Simulation summary

Y2Ir2Si [C2/c], interstitial S
functional: r2SCAN
binding energy of one added S atom: 0.72 eV
volume that one added S atom takes up: 18.7 Å³
change of the cell's net moment with one S atom added: 0.00 μB

CaNiIn2 [Cmcm, #63]
functional: r²SCAN+rVV10, for its lowest face
surface energy: 0.93 J/m²
work function: 2.84 eV

Ca7Al3N2 [Cmmm], (100) surface
functional: r2SCAN
remark: on (100), nearest to Ca
barrier to splitting adsorbed H2 in r2SCAN: 0.04 eV
transition-state energy for splitting H2 in r2SCAN: -0.02 eV

Sc3SbTe3 (100) surface [I4132, #214]
functional: RPBE
adsorption energy of N by RPBE: -0.10 eV

BaCe2O4 [Pnma, #62]
functional: r2SCAN
elongation of the equilibrium shape: 1.14
flatness of the equilibrium shape: 1.06
share of the equilibrium shape on its main form of face: 27 %
mean surface energy of the equilibrium shape: 0.79 J/m²
formation energy of a 5 nm particle: -3.322 eV per atom
sphericity of the equilibrium shape: 0.92

Lu2CdS4 [Fd-3m]
functional: r²SCAN+rVV10
formation energy: -1.92 eV/atom

PbAlO(BO3) [Pnma], (101) surface
functional: r2SCAN
surface energy: 0.78 J/m2

In24RuSi11S36 [P1, #1]
functional: r²SCAN+rVV10
net magnetic moment: 0.00 μB/atom

Y6TeO12 [R-3, #148]
functional: r2SCAN
density: 5.49 g/cm³
energy above competing phases: -42 meV/atom
cohesive energy: 6.62 eV/atom

SrTe3O8 [P42/m, #84]
functional: r2SCAN
formation energy: -1.53 eV/atom

NaCuTiS3 [Pnma, #62]
functional: G0W0@r²SCAN
computed band gap by G0W0: 0.76 eV

D019 Mn3Ga
functional: r2SCAN
bulk modulus: 85 GPa

rock-salt RbBr (210) surface [Fm-3m, #225]
functional: r2SCAN
surface energy: 0.19 J/m2

Pt5Si2 (11-1) surface [C2/c, #15]
functional: r2SCAN
work function: 5.28 eV

CuGeAs2 (001) surface [I-42d, #122]
functional: r2SCAN
work function: 4.99 eV

W3Re [Pm-3n], (111) surface
functional: r2SCAN
work function: 4.38 eV

Zn4Se3S (11-20) surface [R3m, #160]
functional: r2SCAN
ionization energy: 6.03 eV

Cu2CdGeTeSe3 [Cm]
functional: r2SCAN
density: 5.75 g/cm³
energy above competing phases: 17 meV/atom
cohesive energy: 3.18 eV/atom

ZnSiN2 [Pmc21, #26]
functional: HSE06
computed least direct gap: 4.24 eV

Bi3TaO7 [P-1]
functional: an optimally tuned hybrid (PBE-based)
tuned share of exact exchange at short range: 20.5 %
spread of the Wannier function that it's tuned on: 1.26 Å²

CdZn4Se5 (1110) surface [I-4m2, #119]
functional: HSE06, as a correction to r²SCAN+rVV10
ionisation energy by HSE06: 6.24 eV
electron affinity by HSE06: 4.08 eV

Ni2Ga3 (11-20) surface [P-3m1, #164], slab: large
functional: r2SCAN
adsorption energy of H by r2SCAN: -0.40 eV
adsorption energy of CO by r2SCAN: -1.552 eV
adsorption energy of H less that of CO by r2SCAN: 1.15 eV

Ta5Ru [C2/m, #12]
functional: r²SCAN, at 300 K with vibrations
volume at 300 K with vibrations by r2SCAN: 17.24 Å³ per atom

Ba3O2Br [P-3m1, #164]
functional: r2SCAN
shear modulus: 26 GPa
Young's modulus: 67 GPa